{"compound": "single W impurity atom in fluorosilicate glass (FSG) (SiOF) with 7% F", "system": "in charge state +1, mean value across supercells", "method": "HSE06 on r2SCAN geometries", "remark": "not checked against measurements; the glass is a bond-switching model; a lower path may be missing", "migration barrier over 10 Å from the lowest-energy site [eV]": 2.08}
{"compound": "amorphous gallium zinc oxide with an atomic Ga:Zn ratio of 1:2", "system": "Ga atom (with a share of the trapped electrons; neighbours O at 1.90, 1.91 and 1.93 Å; nearest metal Zn at 2.60 Å; 5.35 Å from the defect) at interstitial H (charge -1; as a hydroxyl; nearest metals Zn at 2.5 Å, Zn at 2.6 Å, Ga at 2.7 Å, Zn at 2.7 Å and Ga at 2.7 Å)", "method": "r2SCAN", "remark": "a learned potential made the glass; metals trap two of the electrons, and in HSE06 such forms are almost never as stable as charge +1; includes a lasting rearrangement of the glass", "increase in s-electron count within the atomic sphere relative to the same atom without the defect": 0.10}
{"compound": "yttrium aluminum garnet (Al5O12Y3)", "system": "point defect Sc_Y", "method": "r2SCAN", "Bader charge on Sc for defect charge state q = 0 [e]": 2.15, "Bader charge on Sc for defect charge state q = -1 [e]": 1.81}
{"compound": "gas-phase ligand exchange Mo(CH2CHCH2)Cp(CO)2 + SiH3N(CH3)2 → Mo(N(CH3)2)Cp(CO)2 + SiH3CH2CHCH2", "method": "ωB97X-D3(BJ)", "r_Mo–N (new bond in product 1) [Å]": 1.95, "Mayer bond order of the first product's new molybdenum–nitrogen bond": 0.90, "Mo Hirshfeld charge (first product) [e]": 0.40, "r_Si–C (new bond in product 2) [Å]": 1.88, "Mayer bond index for the Si-C bond formed in the second product": 1.03, "Si Hirshfeld charge (product 2) [e]": 0.31}
{"compound": "amorphous In-Zn oxide (In:Zn = 1:1)", "system": "O atom (of a hydroxyl; neighbours Zn at 2.13 Å (which has 4 O), In at 2.24 Å (6 O), In at 2.40 Å (5 O); H at 0.990 Å; 0.99 Å from the defect) at interstitial H (charge +1; as a hydroxyl; nearest metals Zn at 2.2 Å, In at 2.6 Å, In at 2.7 Å, In at 2.7 Å and In at 2.9 Å)", "method": "r2SCAN with half a core hole", "remark": "such values missed their lab check; a learned potential made the glass", "O K-edge absorption onset shift relative to the same atom without the defect [eV]": 1.83, "ΔE_centroid (O K-edge XAS, relative to the same atom without the defect) [eV]": 1.14}
{"compound": "Ag substituting for Cu at the (112)[1-10] symmetric tilt grain boundary in θ-CuAl2", "system": "1.21 solute atoms per nm²", "method": "PBEsol + Landauer transport", "remark": "the same calculation in r2SCAN missed its lab check on pure metals' clean boundaries; may include another fault beside the boundary; a lower structure may exist; may not be converged", "change in specific resistance relative to the clean grain boundary [fΩ m²]": 0.007, "specific resistance [fΩ m²]": 0.523, "average reflection probability R [%]": 35.0, "area-normalised Landauer conductance, G/A [×10¹⁵ S/m²]": 0.6684}
{"compound": "the reactant complex of the gas-phase protolysis SnCl2 + CH3CH(CH3)OH → Sn(CH3CH(CH3)O)Cl + HCl", "system": "singlet", "method": "PW6B95-D3(BJ)//ωB97X-D3(BJ)", "remark": "not checked against measurements", "relative enthalpy at 298 K (vs. separated reactants) [kJ mol⁻¹]": -75.6}
{"compound": "oxygen vacancy in amorphous indium–gallium–magnesium oxide (In:Ga:Mg atomic ratio 1:1:1)", "system": "EF at the CBM, referenced to ½O2", "method": "HSE06", "remark": "a learned potential made the glass; not checked against measurements", "standard deviation of the defect formation energy across sites (q = +2) [eV]": 0.60}
{"compound": "amorphous Ta36Al54C10 (a-Ta36Al54C10)", "system": "melt-quenched, static structure", "method": "PBEsol + Kubo-Greenwood", "remark": "the same calculation in r2SCAN missed its lab check on glasses; a learned potential made the glass", "residual resistivity [μΩ·cm]": 184}
{"compound": "additional antimony atom in the amorphous Ta2N matrix", "system": "relaxed from the largest voids, site-averaged", "method": "RPBE on r2SCAN geometries", "remark": "the same calculation in r2SCAN missed its lab check; a learned potential made the glass; other atoms move most in some hops; an estimate, as the glass settled further at some sites; some hops don't start from their lowest state; single hops understate the barrier to diffusion", "saddle-point energy of the lowest-barrier hop relative to bulk Sb [eV]": 2.73}
{"compound": "aminated monoclinic HfO2(001) with 3.8 bridging NH2 and 3.8 bridging OH per nm²", "system": "band of the rock of NH2 bonded to two Hf (one mode per cell) at the reacting site after the step N-H* + MoO2Cl2 → N-MoO2Cl* + HCl, A_cell = 1.1 nm²", "method": "r2SCAN+rVV10", "remark": "such values missed their lab check in r2SCAN+rVV10; the product may have lower forms", "harmonic vibrational frequency [cm-1]": 572}
{"compound": "bilayer GaSe-type Ga2SeTe, AbbA CbbC stacking, top layer flipped relative to the bottom one so that Te faces Te, top layer Te-Ga-Ga-Se from the bottom", "system": "sites labeled bottom to top, uppercase for anions and lowercase for cations", "method": "LDA", "remark": "not checked against measurements", "energy relative to AbbA BaaB stacking [meV per unit cell]": 14.36, "interlayer distance between facing atomic planes [Å]": 3.369, "interlayer shear mode frequency in the rigid-layer approximation [cm-1]": 13.0, "interlayer breathing mode frequency in the rigid-layer approximation [cm-1]": 21.8}
{"compound": "diamond (C)", "system": "N_C-Si_C pair, charge 0, spin 1/2, about Cs symmetry, nucleus: C with 4 C at 1.53 to 1.55 Å, 2.34 Å from the atom with the most spin, mean of 2 alike", "method": "HSE06", "¹³C hyperfine tensor eigenvalue with the smallest absolute value [MHz]": 35.3, "intermediate-magnitude principal value of the ¹³C hyperfine tensor [MHz]": 35.6, "largest-magnitude principal value of the ¹³C hyperfine tensor [MHz]": 45.5, "core contribution to A_iso(¹³C) [MHz]": -2.45}
{"compound": "zircon-type HfO4Si", "system": "Al_Si-Y_Hf pair, charge -1, spin 1/2, about Cs symmetry, nucleus: Hf with 8 O at 2.02 to 2.30 Å, 4.47 Å from the atom with the most spin", "method": "PBEsol on HSE06 geometries", "remark": "the isotropic part lacks core polarization", "isotropic component of the ¹⁷⁷Hf hyperfine tensor [MHz]": -2.25, "¹⁷⁷Hf anisotropic hyperfine parameter b (A∥ = a + 2b) [MHz]": -0.08}
{"compound": "cubic InP", "space_group": "F-43m, No. 216", "system": "N_P-O_P pair, charge 0, spin 1/2, about Cs symmetry, nucleus: P with 4 In at 2.55 to 2.60 Å, 4.44 Å from the atom with the most spin, mean of 2 alike", "method": "PBEsol on HSE06 geometries", "Voronoi spin population of the atom [electrons]": 0.018}
{"compound": "a-InGaZnO (In:Ga:Zn = 2:1:3)", "system": "O atom (bonded to 1 Ga and 2 Zn; 3.67 Å from the defect) at an O vacancy (charge +2; the missing O was bonded to 2 In and 2 Zn; nearest metals Zn at 2.1 Å, In at 2.3 Å, In at 2.3 Å, Zn at 2.4 Å and Zn at 3.5 Å)", "method": "r2SCAN", "remark": "not checked against measurements; a learned potential made the glass; without the cell's charged background, about 0.2 eV higher per unit of positive charge; with the core hole its sign may differ", "initial-state O 1s core-level binding energy shift relative to the O average in the defect-free film [eV]": 0.34, "O 1s binding energy shift in the initial-state approximation, relative to the same atom without the defect [eV]": -0.05}
{"compound": "reaction Ru(hfac)2(CO)2* → Ru(hfac)(CO)2* + hfac* on Ru(0001) precovered with 15.7 Zn per nm²", "system": "1.59 nm² cell, hfac: hexafluoroacetylacetonate", "method": "optB88-vdW//rev-vdW-DF2", "remark": "the same calculation in rev-vdW-DF2 missed its lab check on clean surfaces' barriers; the clean surface was searched harder than the layer; DFT didn't follow the whole path; it binds differently on the clean surface; the clean surface's value is doubtful", "change in transition-state energy from the clean surface, with both energies relative to the gas [eV]": 2.62}
{"compound": "(0001) face of beta-Si3N4 carrying 6.0 NH2 sites and 6.0 NH sites per nm²", "system": "band of the wag of NH2 bonded to Mo (mixed with the torsion of NH2 bonded to Mo; one mode per cell) at the reacting site after the step N-MoF5* + NH3 → N-MoF4(NH2)* + HF (earlier: MoF6 binds at N-H and loses F as HF; one surface proton had also moved), A_cell = 1.5 nm²", "method": "PBEsol", "remark": "not checked against measurements; the product may have lower forms", "infrared band strength per cell for out-of-plane polarisation [km/mol]": 0.2}
{"compound": "an extra N atom in amorphous W64B20N16", "system": "mean over cells, without zero-point energy", "method": "r2SCAN", "remark": "not checked against measurements; a site's energy may be too low, if the glass itself settled; a most stable site has a host atom moved to another place, and a lower one may have been missed; a cell of the glass isn't fully settled; the settled glass's own saddles weren't calculated, which makes the barrier unsure; exchange with the host's own atoms wasn't searched, and may be easier; for H in metallic glasses such barriers are mostly above the measured ones; a learned potential made the glass", "activation energy for diffusion [eV]": 2.47}
{"compound": "OH-terminated anatase TiO2(001) (4.7 terminal OH nm⁻²)", "system": "surface O atom (bonded to O and 3 Ti; 2.0 Å below the adsorbate-free surface's top heavy atom) beside reacted XeF2 (split into Xe (with no bond to the surface) and 2 × F (on Ti)), θ = 0.78 nm⁻²", "method": "HSE06 ΔSCF on r2SCAN+rVV10 geometries", "remark": "its lab check passed, but had no case like this; the real surface's full reconstruction is left out; other products may be lower", "O 1s BE (vs. E_vac of the adsorbate-free surface, one-point calibration to experiment) [eV]": 538.35, "O 1s binding energy shift relative to the substrate peak [eV]": 2.59}
{"compound": "N occupying a subsurface interstitial site under ferromagnetic Ni(111)", "system": "N: 2.1 at./nm², strongest-binding site ≤ 2.15 Å deep", "method": "rev-vdW-DF2", "lowest of the three N normal-mode frequencies in a rigid host [cm-1]": 541, "vibrational wavenumber of N in the frozen host (intermediate mode of three) [cm-1]": 550, "wavenumber ν̃ of the highest of three localised nitrogen vibrations in a static lattice [cm-1]": 553}
{"compound": "rutile SnO2(110) fluorinated to a coverage of 9.3 F atoms/nm²", "system": "reaction Sn(CH3)2* + F* + Al(CH3)3(g) → Sn(CH3)3* + AlF(CH3)2(g) at a top Sn atom (originally bonded to 5 O and 1 F), A = 1.29 nm² per surface cell", "method": "r2SCAN+rVV10", "remark": "not checked against measurements; a state may be metastable; sensitive to the slab's thickness", "reaction energy for uptake of the ligand [eV]": -0.61}
{"compound": "second transition state in the aqueous cleavage of the Si-N bond of Si(CH3)(OH)2-NHSiH3 (a cluster model of SiCN) by two HF", "system": "3 further explicit waters, etchant at 1 mol/L, its parts already together, associative path; at this point: Si-N breaks", "method": "B3LYP-D4/C-PCM", "Si–N(leaving group) distance [Å]": 2.518, "imaginary frequency (absolute value) [cm-1]": 90}
{"compound": "bixbyite In2O3", "space_group": "Ia-3, No. 206", "system": "Al_In-Mo_In pair, charge +1, spin 1, on the In site with 6 O at a mean 2.18 Å and the In site with 6 O at a mean 2.19 Å, about C1 symmetry, nucleus: Mo with 6 O at 2.01 to 2.17 Å, part of the defect and with the most spin", "method": "DD-PBE0 on HSE06 geometries", "remark": "not checked against measurements", "⁹⁵Mo nuclear quadrupole coupling constant [MHz]": 7.67}
{"compound": "gaseous GaCl2(hmds)⁻", "system": "doublet, anion of: (bis(trimethylsilyl)amido)dichlorogallium", "method": "ωB97X-D3(BJ)", "Hirshfeld partial charge on gallium [e]": 0.24, "lowest Hirshfeld partial charge on any Cl atom [e]": -0.35, "maximum Hirshfeld atomic charge q_max(Cl) [e]": -0.33, "Hirshfeld charge on the bis(trimethylsilyl)amido ligand [e]": -0.57, "Hirshfeld spin population on the Ga atom": 0.65, "least positive Hirshfeld spin population of any chlorine atom": 0.09}
{"compound": "OH-terminated α-cristobalite SiO2(101) bearing 4.9 single Si–OH groups per square nanometer", "system": "Cl atom (in Cl2HOV; bonded to V; one of 2 alike) of the adsorbed product of the step O-VCl3* + H2O → O-VCl2(OH)* + HCl (earlier: VCl4 binds at O-H and loses Cl as HCl), θ = 0.61 nm⁻²", "method": "HSE06 ΔSCF on r2SCAN+rVV10 geometries", "remark": "not checked against measurements; the product may have lower forms", "ΔBE(Cl 2p3/2) vs. Cl bonded to H in HCl(g) [eV]": -2.70}
{"compound": "monoclinic Ga2O3", "system": "Ge_Ga-Ti_Ga pair, charge +1, spin 1/2, on the Ga site with 4 O at a mean 1.84 Å and the Ga site with 6 O at a mean 2.00 Å, about C1 symmetry, nucleus: Ti with 6 O at 1.96 to 2.13 Å, part of the defect and with the most spin", "method": "HSE06", "remark": "transition-metal guests' couplings missed their lab check; much of the isotropic part may be the PAW potential's error; the orbital term is left out, and may be large", "⁴⁷Ti hyperfine matrix eigenvalue with the smallest absolute value [MHz]": 21.5, "intermediate-magnitude principal value of the ⁴⁷Ti hyperfine tensor [MHz]": 29.8, "principal value of A(⁴⁷Ti) with the largest magnitude [MHz]": 78.5, "core correction A1c to the isotropic ⁴⁷Ti HFCC [MHz]": 61.0}
{"compound": "a 2-atom Mo cluster on monolayer MoTe2", "system": "unreacted with the surface", "method": "r2SCAN+rVV10", "remark": "this method missed its lab check; the cluster lies on the sheet's other side; rests on an intact structure that is metastable against reacting with the surface", "total energy difference, heaped or upright configuration minus flat-lying configuration [eV]": -0.32}
{"compound": "reaction HCOOH* → HCO* + OH* on Rh(111) precovered with 1.3 hfac per nm²", "system": "1.57 nm² cell, hfac: hexafluoroacetylacetonate", "method": "optB88-vdW//rev-vdW-DF2", "remark": "the same calculation in rev-vdW-DF2 missed its lab check on clean surfaces' barriers; the barrier may be too high, as the path starts above the reactants' lowest state; any barrier to entering the layer is left out", "transition-state energy referenced to the vapor-phase reactant [eV]": -0.39}
{"compound": "AlAs (F-43m) with Be on 6.25% of the Al sites (1.4×10²¹ cm⁻³)", "system": "periodic array of neutral dopants, at the undoped r2SCAN lattice, no spin-orbit coupling", "method": "TASK on r2SCAN geometries", "remark": "the same calculation in HSE06 missed its lab check", "calculated dopant-induced band-gap change ΔEg between host-derived band edges [eV]": -0.025}
{"compound": "W", "space_group": "Im-3m, No. 229", "system": "Ta–vacancy pair moving on the W sublattice, path: the lowest for long-range travel", "method": "RPBE", "remark": "the same calculation in PBEsol missed its lab check", "activation volume for migration (positive when the barrier increases with pressure) [Å^3]": 0.8, "lowest slope of migration energy vs. tensile biaxial strain in the (110) plane among hop orientations [meV/%]": -75, "strain derivative of the migration barrier for biaxial strain in the (110) plane (tensile positive), maximum over orientations [meV/%]": 43, "lowest (signed) strain coefficient of the migration energy among orientations, under uniaxial tension along [100] [meV/%]": -8, "upper limit over orientations of the slope of hopping barrier versus tensile strain, uniaxial loading along [100] [meV/%]": -4}
{"compound": "wurtzite GaN", "space_group": "P63mc", "system": "Al on Ga's site next to interstitial Be, charge +2, Cs symmetry, local vibrational mode: the 3rd highest of 10 found about its light atoms", "method": "RPBE at r2SCAN's lattice", "remark": "further local modes may be missing", "harmonic frequency [cm-1]": 780}